DFT results

DFT-LDA run on SSe2Zn3 (No. 36), (100) surface, d_slab = 17.6 Å (remark: doubtful: it includes the strain energy of another functional's geometry) finished: surface energy γ = 0.50 J m⁻²
DFT (PBEsol) run on PaC2 (I4/mmm), (001) surface, 9.1 Å film finished: surface energy γ = 1.72 J m⁻²
WC run on GaN, (11-20) surface, d_slab = 8.0 Å (remark: doubtful: it includes the strain energy of another functional's geometry) finished: surface energy γ = 1.94 J m⁻²
MACE-MPA-0 (machine-learned potential) run on IrNiSi2 (Pmm2), (110) surface, 4.5 Å film finished: surface energy γ = 1.10 J m⁻²
DFT (PBE) run on CuGeLa (No. 194), (11-20) surface, d_slab = 4.3 Å (remark: doubtful: it includes the strain energy of another functional's geometry) finished: surface energy γ = 1.28 J m⁻²
DFT (PBEsol) run on ordered Zr0.5Ti0.5O2 (No. 51), (100) surface, d_slab = 9.7 Å finished: surface energy γ = 0.86 J m⁻²
r2SCAN meta-GGA run on AuKS (No. 63), (100) surface, d_slab = 15.7 Å finished: surface energy γ = 0.23 J m⁻²
DFT (PBEsol) run on YAlN2 (P3m1), (11-20) surface, 5.2 Å film finished: surface energy γ = 1.13 J m⁻²
r2SCAN meta-GGA run on γ-N5P3, (100) surface, d_slab = 3.9 Å finished: surface energy γ = 2.88 J m⁻²
SevenNet-0 (machine-learned potential) run on Co4Fe (No. 12), (100) surface, d_slab = 10.7 Å finished: surface energy γ = 2.17 J m⁻²
r2SCAN meta-GGA run on In5N2P3 (R3m), (11-20) surface, 7.8 Å film finished: surface energy γ = 0.55 J m⁻²
DFT (PBEsol) run on BCsSe3 (No. 14), (001) surface, d_slab = 5.9 Å finished: surface energy γ = 0.24 J m⁻²
PET-OMAD-S (machine-learned potential) run on orthorhombic Cd2O4Sn, (010) surface, d_slab = 14.9 Å finished: surface energy γ = 0.93 J m⁻²
DFT (PBE) run on AlAs4Ga2In (No. 160), (11-20) surface, d_slab = 8.3 Å finished: surface energy γ = 0.51 J m⁻²
PET-OMat-S (machine-learned potential) run on CrN2Ti (No. 123), (110) surface, d_slab = 8.3 Å finished: surface energy γ = 0.88 J m⁻²
DFT (PBEsol) run on Ti2W3 (C2/m), (100) surface, 19.3 Å film finished: surface energy γ = 3.48 J m⁻²
DFT (PBE) run on ordered W0.5Mo0.5N (No. 156), (11-20) surface, d_slab = 5.8 Å (remark: doubtful: it includes the strain energy of another functional's geometry) finished: surface energy γ = 1.26 J m⁻²
DFT-LDA run on rock-salt IK, (001) surface, d_slab = 7.0 Å (remark: doubtful: it includes the strain energy of another functional's geometry) finished: surface energy γ = 0.14 J m⁻²; vs experimental value: surface energy = 0.139 J/m² ((001) face, extrapolated to 0 K, cleavage or contact angle)
PET-OMAD-S+D3(BJ) (machine-learned potential) run on MoSi2-type FeAl2 (I4/mmm), (101) surface, 14.0 Å film finished: surface energy γ = 3.04 J m⁻²
rev-vdW-DF2 run on Ag2Mo3 (No. 12), (100) surface, d_slab = 13.6 Å (remark: doubtful: it includes the strain energy of another functional's geometry) finished: surface energy γ = 2.77 J m⁻²
MACE-MPA-0 (machine-learned potential) run on CoOPdSe (No. 160), (11-20) surface, d_slab = 9.5 Å finished: surface energy γ = 0.34 J m⁻²
DFT (PBE) run on B33 NiZr (No. 63), (001) surface, d_slab = 6.1 Å finished: surface energy γ = 1.90 J m⁻²
DFT (PBE) run on PdPtTe4 (No. 14), (001) surface, d_slab = 10.0 Å (remark: doubtful: it includes the strain energy of another functional's geometry) finished: surface energy γ = 0.18 J m⁻²
MACE-MPA-0+D3(BJ) (machine-learned potential) run on NbO4Y (No. 13), (001) surface, d_slab = 5.3 Å finished: surface energy γ = 1.04 J m⁻²
PBEsol+D3 run on ordered In0.5Ga0.5P (No. 156), (11-20) surface, d_slab = 8.0 Å (remark: doubtful: it includes the strain energy of another functional's geometry) finished: surface energy γ = 0.82 J m⁻²
DFT (PBEsol) run on hexagonal CdS, (11-20) surface, d_slab = 4.2 Å (remark: doubtful: it includes the strain energy of another functional's geometry) finished: surface energy γ = 0.37 J m⁻²
PET-MAD-S 1.6 (machine-learned potential) run on TiIrSi (Pnma), (010) surface, 7.7 Å film finished: surface energy γ = 2.78 J m⁻²
PET-OMAD-S (machine-learned potential) run on C2SiTi (No. 186), (10-10) surface, d_slab = 5.5 Å finished: surface energy γ = 1.72 J m⁻²
SevenNet-0 (machine-learned potential) run on Ge4TiV (No. 22), (110) surface, d_slab = 4.3 Å finished: surface energy γ = 0.77 J m⁻²
PET-OMat-S (machine-learned potential) run on Cu2Ge2HfTi (No. 107), (100) surface, d_slab = 7.4 Å finished: surface energy γ = 1.86 J m⁻²
DFT-LDA run on BCFe (No. 186), (10-10) surface, d_slab = 9.4 Å (remark: doubtful: it includes the strain energy of another functional's geometry) finished: surface energy γ = 2.53 J m⁻²
optB88-vdW run on In2BrI (Amm2), (010) surface, 11.6 Å film finished: surface energy γ = 0.30 J m⁻²